First-principles data

| Crystal | Symmetry | Method | Remark | net spin moment [μ_B/atom] |
|---|---|---|---|---|
| Ca2DyTaO6 (calcium dysprosium tantalum oxide) | P21/c | r²SCANh | 4f moments left out | 0.00 |
| yttrium orthocobaltite | Pnma | DFT-r2SCAN | - | 0.00 |